Computed values

- Cu3AlIn2Se6 (C2): HISS+SOC (remark: doubtful: it includes the strain energy of another functional's geometry) energy of mixing from CuAlSe2 and CuInSe2 in the P-4m2 structure -7.874 meV/atom